Computed values

At the PBEsol level, a neutral missing N atom (site 2 of 8) in monoclinic ordered In$_{0.375}$Ga$_{0.125}$Al$_{0.5}$N (Cm, #8) (32-atom supercell, referenced to the pure elements) shows an energy of formation of 3.70 eV.
According to MS2, a neutral missing Sn atom in trigonal SnGe$_{14}$C (P3m1, #156) (64-atom supercell, referenced to the pure elements) (remark: doubtful: it includes the strain energy of another functional's geometry) has an energy of formation of 1.32 eV.